Simulation summary

Task: estimate the HSE06-D3//r²SCAN+rVV10 result for aniline adsorbed on Ge(100)-(2×1), with one SH and one H on each dimer, and every SH on the same side of the row (coverage 0.78 × 10¹⁴ cm⁻², molecular state) (remark: not checked against measurements).
Answer: adsorption energy (negative if bound) -0.73 eV

Task: estimate the rev-vdW-DF2 result for HF adsorbed on Si-terminated C54-TiSi2(111) precovered with 15.4 F per nm² (1.36 nm² cell) (remark: this method missed its lab check on clean surfaces; the surface itself rearranges; the layer rearranges into a lower form than its reference; the layer has a lower arrangement that the search missed; may include a further rebuilding of the surface).
Answer: adsorption energy E_ads (negative = bound) -0.33 eV and weakening of adsorption relative to the clean surface (positive if weaker) -0.12 eV

Task: estimate the RPBE//rev-vdW-DF2 result for MoF6 adsorbed on a silicon-terminated Mo3Si(110) slab precovered with 17.7 molybdenum atoms per nm² (slab area 1.35 × 10⁻¹⁴ cm² per cell) (remark: the same calculation in rev-vdW-DF2 missed its lab check on clean surfaces; it may split as it lands).
Answer: adsorption energy E_ads (negative = bound) -4.06 eV

Q: What does r²SCAN+rVV10 give for adsorbed (CH3)3Ga on a bare TaC(100) surface (coverage 0.78 × 10¹⁴ cm⁻², molecular state) (remark: this method missed its lab check)?
A: The adsorption energy (negative if bound) is -1.66 eV.

Task: estimate the RPBE//rev-vdW-DF2 result for NbI5 adsorbed on a silicon-terminated NbSi2(10-12) slab precovered with 7.8 chlorine atoms per nm² (slab area 1.53 × 10⁻¹⁴ cm² per cell) (remark: the same calculation in rev-vdW-DF2 missed its lab check on clean surfaces; the surface itself rearranges; the layer rearranges into a lower form than its reference; an adsorbed state may be short-lived; it may split as it lands; the layer has a lower arrangement that the search missed).
Answer: adsorption energy E_ads (negative = bound) 0.40 eV

Q: What does rev-vdW-DF2//r²SCAN+rVV10 give for hexafluoroacetylacetone (enol) adsorbed on bare hexagonal La2O3(0001) (coverage 0.83 × 10¹⁴ cm⁻², molecular state) (remark: not checked against measurements)?
A: The adsorption energy (negative if bound) is -1.89 eV.

Q: What does HSE06-D3//r²SCAN+rVV10 give for NH2 adsorbed on OH-terminated amorphous Ta2O5 (4.7 OH nm⁻²) (coverage 0.79 × 10¹⁴ cm⁻², molecular state) (remark: not checked against measurements; one small patch, and a learned potential made the glass; the surface is metastable, as it has a lower form; at best metastable, as a reacted form is lower in r2SCAN+rVV10)?
A: The adsorption energy (negative if bound) is -0.83 eV.

Q: What does rev-vdW-DF2 give for CH2CCH2 adsorbed on silicon-terminated NiSi2(111) after deposition of 2.6 at./nm² of silicon (slab area 1.15 × 10⁻¹⁴ cm² per cell) (remark: this method missed its lab check on clean surfaces; the surface itself rearranges)?
A: The adsorption energy E_ads (negative = bound) is -2.03 eV and the weakening of adsorption relative to the clean surface (positive if weaker) is 0.02 eV.